According to r2SCAN shifted to the HSE06 gap + spin-orbit coupling, BiVO4 in Cmcm has an onset of direct absorption at 1 per μm of 3.17 eV, a calculated onset above band gap of 0.16 eV, an onset of direct absorption at 10 per μm of 3.64 eV, a direct absorption at 589 nm of 0.00 per μm and an efficiency of an ideal solar cell 0.5 μm thick by direct absorption of 3.1 %.

According to r2SCAN, PtV15 in Pm-3m, cubic has a volume of 13 Å³ per atom.

According to r2SCAN+rVV10, CaLa2As3 in P-3m1 has a plasma frequency of 2.59 eV, a rms Fermi velocity of 2.72 ×10⁵ m/s, a resistivity times mean free path of 22.5 ×10⁻¹⁶ Ω m², a lowest plasma frequency of 2.32 eV, a highest plasma frequency of 2.71 eV and a resistivity times mean free path along best axis of 21.5 ×10⁻¹⁶ Ω m².

At the r2SCAN level, PdRu5Y6 in Immm, orthorhombic shows a nearest neighbours (Y–Ru) of 2.91 Å and a nearest neighbours (Y–Pd) of 2.98 Å.